formula  symmetry  theory  result
ZrNi2As2  P-3m1  DFT-r2SCAN  mass per unit volume 7.416 g/cm³; average distance from each atom to its closest neighbor 2.397 Å; unit-cell parameter a 3.929 Å; c 6.003 Å; mean bond length between the Zr site and its 12 nearest neighbours 2.908 Å
In5N2P2Sb  R3m  DFT-r2SCAN  mass per unit volume 5.686 g/cm³; average distance from each atom to its closest neighbor 2.356 Å; unit-cell parameter a 3.967 Å; c 50.52 Å; average distance from the In site to the atoms in its nearest-neighbour shell 2.384 Å
NbSn3S7Se  P3m1  r2SCAN+rVV10  mass per unit volume 4.615 g/cm³; average distance from each atom to its closest neighbor 2.559 Å; unit-cell parameter a 3.616 Å; c 23.90 Å; mean bond length between the Nb site and its 6 nearest neighbours 2.526 Å
Ca2Ga2In  Immm  DFT-r2SCAN  mass per unit volume 4.465 g/cm³; average distance from each atom to its closest neighbor 2.857 Å; unit-cell parameter a 4.381 Å; b 5.976 Å; c 9.500 Å; mean bond length between the Ga site and its 3 nearest neighbours 2.701 Å